Mg<sub>3</sub>Ag<sub>4</sub> [I4/mmm], neutral Vac<sub>Mg</sub> center, Mg-rich limit / r²SCAN / ΔE<sub>f</sub>: 1.55 eV